Relaxed structures from a DFT study of AlCl2 adsorbed on Al-terminated D023-ZrAl3(110)

They can include metastable forms and reference structures, such as a clean host or a free molecule. Learned potentials proposed many of the starting structures, and made any amorphous part.

A slab (Al67Cl2Zr18), relaxed in rev-vdW-DF2 with the first 48 atoms held:
87
Lattice="12.1265 0 0 -0.2084 12.1247 0 0 0 25" pbc="T T F"
Al 6.063 0 6
Al 0.993 1.01 6
Al 8.05 2.021 6
Al 2.979 3.031 6
Al 10.036 4.042 6
Al 4.966 5.052 6
Al -0.104 6.062 6
Al 6.952 7.073 6
Al 1.882 8.083 6
Al 8.938 9.094 6
Al 3.869 10.104 6
Al 10.925 11.114 6
Al 3.529 0.505 7.417
Zr 10.662 1.439 7.417
Zr 5.437 2.602 7.417
Al 0.444 3.537 7.417
Al 7.502 4.546 7.417
Zr 2.508 5.481 7.417
Zr 9.41 6.644 7.417
Al 4.416 7.579 7.417
Al 11.474 8.588 7.417
Zr 6.481 9.523 7.417
Zr 1.256 10.685 7.417
Al 8.389 11.62 7.417
Al 6.063 0 8.834
Al 0.993 1.01 8.834
Al 8.05 2.021 8.834
Al 2.979 3.031 8.834
Al 10.036 4.042 8.834
Al 4.966 5.052 8.834
Al -0.104 6.062 8.834
Al 6.952 7.073 8.834
Al 1.882 8.083 8.834
Al 8.938 9.094 8.834
Al 3.869 10.104 8.834
Al 10.925 11.114 8.834
Zr 3.451 0.581 10.25
Al 10.584 1.516 10.25
Al 5.515 2.525 10.25
Zr 0.522 3.46 10.25
Zr 7.423 4.623 10.25
Al 2.43 5.558 10.25
Al 9.488 6.567 10.25
Zr 4.495 7.502 10.25
Zr 11.396 8.665 10.25
Al 6.403 9.599 10.25
Al 1.334 10.608 10.25
Zr 8.467 11.543 10.25
Al 8.052 2.023 11.586
Al 10.032 4.042 11.586
Al -0.105 6.07 11.578
Al 1.895 8.082 11.601
Al 3.867 10.1 11.581
Al 5.857 12.123 11.587
Al 1 1.023 11.707
Al 2.969 3.023 11.71
Al 4.979 5.07 11.722
Al 6.938 7.06 11.724
Al 8.95 9.106 11.72
Al 10.905 11.091 11.739
Zr 5.45 2.599 13.049
Zr 2.492 5.487 13.05
Zr 9.412 6.633 13.05
Zr 10.665 1.437 13.065
Zr 6.476 9.532 13.06
Zr 1.285 10.671 13.061
Al 11.435 8.614 13.341
Al 3.464 0.599 13.368
Al 0.499 3.485 13.393
Al 7.433 4.611 13.421
Al 4.445 7.538 13.429
Al 8.446 11.558 13.397
Al 6.07 0.012 14.244
Al 8.054 2.021 14.242
Al 10.027 4.035 14.241
Al 12.004 6.025 14.225
Al 3.913 10.14 14.22
Al 1.848 7.998 14.351
Al 0.972 1.053 14.549
Al 2.973 3.038 14.526
Al 4.966 5.07 14.546
Al 6.937 7.067 14.549
Al 8.975 9.105 14.552
Al 10.908 11.116 14.573
Al 1.44 10.526 15.778
Cl 1.598 8.481 16.777
Cl 1.586 11.968 17.386

A slab (Al67Cl2Zr18), relaxed in rev-vdW-DF2 with the first 48 atoms held:
87
Lattice="12.1265 0 0 -0.2084 12.1247 0 0 0 25" pbc="T T F"
Al 6.063 0 6
Al 0.993 1.01 6
Al 8.05 2.021 6
Al 2.979 3.031 6
Al 10.036 4.042 6
Al 4.966 5.052 6
Al -0.104 6.062 6
Al 6.952 7.073 6
Al 1.882 8.083 6
Al 8.938 9.094 6
Al 3.869 10.104 6
Al 10.925 11.114 6
Al 3.529 0.505 7.417
Zr 10.662 1.439 7.417
Zr 5.437 2.602 7.417
Al 0.444 3.537 7.417
Al 7.502 4.546 7.417
Zr 2.508 5.481 7.417
Zr 9.41 6.644 7.417
Al 4.416 7.579 7.417
Al 11.474 8.588 7.417
Zr 6.481 9.523 7.417
Zr 1.256 10.685 7.417
Al 8.389 11.62 7.417
Al 6.063 0 8.834
Al 0.993 1.01 8.834
Al 8.05 2.021 8.834
Al 2.979 3.031 8.834
Al 10.036 4.042 8.834
Al 4.966 5.052 8.834
Al -0.104 6.062 8.834
Al 6.952 7.073 8.834
Al 1.882 8.083 8.834
Al 8.938 9.094 8.834
Al 3.869 10.104 8.834
Al 10.925 11.114 8.834
Zr 3.451 0.581 10.25
Al 10.584 1.516 10.25
Al 5.515 2.525 10.25
Zr 0.522 3.46 10.25
Zr 7.423 4.623 10.25
Al 2.43 5.558 10.25
Al 9.488 6.567 10.25
Zr 4.495 7.502 10.25
Zr 11.396 8.665 10.25
Al 6.403 9.599 10.25
Al 1.334 10.608 10.25
Zr 8.467 11.543 10.25
Al 8.048 2.034 11.602
Al 10.031 4.04 11.581
Al 12.02 6.065 11.587
Al 1.884 8.085 11.586
Al 3.868 10.1 11.586
Al 5.862 12.123 11.577
Al 1.005 1.018 11.707
Al 2.972 3.021 11.71
Al 4.984 5.065 11.722
Al 6.94 7.059 11.724
Al 8.951 9.105 11.72
Al 10.902 11.094 11.739
Zr 5.444 2.585 13.05
Zr 2.505 5.495 13.049
Zr 6.47 9.524 13.05
Zr 10.647 1.468 13.06
Zr 9.419 6.639 13.06
Zr 1.254 10.688 13.065
Al 8.416 11.58 13.338
Al 3.476 0.559 13.393
Al 0.54 3.473 13.37
Al 7.461 4.574 13.429
Al 4.483 7.511 13.42
Al 11.411 8.643 13.397
Al 10.072 4.087 14.22
Al -0.092 6.069 14.244
Al 1.882 8.088 14.242
Al 3.862 10.095 14.241
Al 5.818 12.106 14.224
Al 7.966 1.986 14.35
Al 1.037 0.99 14.549
Al 2.988 3.025 14.526
Al 4.984 5.053 14.546
Al 6.947 7.057 14.549
Al 8.95 9.131 14.551
Al 10.928 11.097 14.574
Al 10.501 1.62 15.776
Cl 8.455 1.741 16.778
Cl 11.945 1.785 17.38

A slab (Al67Cl2Zr18), relaxed in rev-vdW-DF2 with the first 48 atoms held:
87
Lattice="12.1265 0 0 -0.2084 12.1247 0 0 0 25" pbc="T T F"
Al 6.063 0 6
Al 0.993 1.01 6
Al 8.05 2.021 6
Al 2.979 3.031 6
Al 10.036 4.042 6
Al 4.966 5.052 6
Al -0.104 6.062 6
Al 6.952 7.073 6
Al 1.882 8.083 6
Al 8.938 9.094 6
Al 3.869 10.104 6
Al 10.925 11.114 6
Al 3.529 0.505 7.417
Zr 10.662 1.439 7.417
Zr 5.437 2.602 7.417
Al 0.444 3.537 7.417
Al 7.502 4.546 7.417
Zr 2.508 5.481 7.417
Zr 9.41 6.644 7.417
Al 4.416 7.579 7.417
Al 11.474 8.588 7.417
Zr 6.481 9.523 7.417
Zr 1.256 10.685 7.417
Al 8.389 11.62 7.417
Al 6.063 0 8.834
Al 0.993 1.01 8.834
Al 8.05 2.021 8.834
Al 2.979 3.031 8.834
Al 10.036 4.042 8.834
Al 4.966 5.052 8.834
Al -0.104 6.062 8.834
Al 6.952 7.073 8.834
Al 1.882 8.083 8.834
Al 8.938 9.094 8.834
Al 3.869 10.104 8.834
Al 10.925 11.114 8.834
Zr 3.451 0.581 10.25
Al 10.584 1.516 10.25
Al 5.515 2.525 10.25
Zr 0.522 3.46 10.25
Zr 7.423 4.623 10.25
Al 2.43 5.558 10.25
Al 9.488 6.567 10.25
Zr 4.495 7.502 10.25
Zr 11.396 8.665 10.25
Al 6.403 9.599 10.25
Al 1.334 10.608 10.25
Zr 8.467 11.543 10.25
Al 6.071 -0.001 11.578
Al 8.048 2.034 11.601
Al 10.031 4.04 11.581
Al 12.02 6.065 11.587
Al 1.884 8.085 11.586
Al 3.869 10.101 11.586
Al 1.006 1.018 11.707
Al 2.972 3.021 11.71
Al 4.984 5.065 11.722
Al 6.94 7.059 11.724
Al 8.951 9.105 11.72
Al 10.902 11.094 11.739
Zr 5.444 2.586 13.05
Zr 2.506 5.494 13.049
Zr 6.47 9.525 13.05
Zr 10.647 1.468 13.06
Zr 9.42 6.639 13.06
Zr 1.254 10.688 13.065
Al 8.416 11.581 13.34
Al 3.477 0.558 13.393
Al 0.54 3.474 13.369
Al 7.461 4.574 13.429
Al 4.483 7.511 13.421
Al 11.411 8.643 13.397
Al 10.072 4.087 14.22
Al -0.092 6.069 14.244
Al 1.882 8.088 14.242
Al 3.862 10.095 14.241
Al 5.819 12.106 14.225
Al 7.966 1.985 14.351
Al 2.987 3.024 14.526
Al 4.984 5.053 14.546
Al 6.947 7.057 14.549
Al 1.036 0.989 14.55
Al 8.95 9.13 14.551
Al 10.927 11.096 14.572
Al 10.501 1.617 15.777
Cl 8.459 1.746 16.78
Cl 11.952 1.774 17.377

A slab (Al67Cl2Zr18), relaxed in rev-vdW-DF2 with the first 48 atoms held:
87
Lattice="12.1265 0 0 -0.2084 12.1247 0 0 0 25" pbc="T T F"
Al 6.063 0 6
Al 0.993 1.01 6
Al 8.05 2.021 6
Al 2.979 3.031 6
Al 10.036 4.042 6
Al 4.966 5.052 6
Al -0.104 6.062 6
Al 6.952 7.073 6
Al 1.882 8.083 6
Al 8.938 9.094 6
Al 3.869 10.104 6
Al 10.925 11.114 6
Al 3.529 0.505 7.417
Zr 10.662 1.439 7.417
Zr 5.437 2.602 7.417
Al 0.444 3.537 7.417
Al 7.502 4.546 7.417
Zr 2.508 5.481 7.417
Zr 9.41 6.644 7.417
Al 4.416 7.579 7.417
Al 11.474 8.588 7.417
Zr 6.481 9.523 7.417
Zr 1.256 10.685 7.417
Al 8.389 11.62 7.417
Al 6.063 0 8.834
Al 0.993 1.01 8.834
Al 8.05 2.021 8.834
Al 2.979 3.031 8.834
Al 10.036 4.042 8.834
Al 4.966 5.052 8.834
Al -0.104 6.062 8.834
Al 6.952 7.073 8.834
Al 1.882 8.083 8.834
Al 8.938 9.094 8.834
Al 3.869 10.104 8.834
Al 10.925 11.114 8.834
Zr 3.451 0.581 10.25
Al 10.584 1.516 10.25
Al 5.515 2.525 10.25
Zr 0.522 3.46 10.25
Zr 7.423 4.623 10.25
Al 2.43 5.558 10.25
Al 9.488 6.567 10.25
Zr 4.495 7.502 10.25
Zr 11.396 8.665 10.25
Al 6.403 9.599 10.25
Al 1.334 10.608 10.25
Zr 8.467 11.543 10.25
Al 6.065 0.002 11.586
Al 8.05 2.017 11.586
Al 10.043 4.04 11.578
Al 12.021 6.076 11.602
Al 1.878 8.081 11.582
Al 3.866 10.106 11.587
Al 1.005 1.022 11.72
Al 2.956 3.011 11.739
Al 4.978 5.059 11.707
Al 6.944 7.062 11.71
Al 8.957 9.107 11.722
Al 10.913 11.1 11.724
Zr 10.651 1.441 13.05
Zr 9.416 6.627 13.05
Zr 6.478 9.536 13.049
Zr 5.434 2.605 13.065
Zr 2.493 5.51 13.06
Zr 1.266 10.681 13.06
Al 0.47 3.498 13.341
Al 3.465 0.56 13.397
Al 7.449 4.6 13.393
Al 4.512 7.515 13.368
Al 11.433 8.615 13.429
Al 8.455 11.553 13.421
Al 6.063 0.004 14.242
Al 8.043 2.012 14.241
Al 9.999 4.022 14.225
Al 1.918 8.128 14.221
Al 3.88 10.11 14.244
Al 11.938 6.026 14.351
Al 5.009 5.031 14.548
Al 6.959 7.066 14.527
Al 8.957 9.094 14.546
Al 10.919 11.098 14.549
Al 1.004 1.047 14.552
Al 2.981 3.013 14.573
Al 2.346 5.659 15.778
Cl 0.298 5.782 16.777
Cl 3.785 5.828 17.385
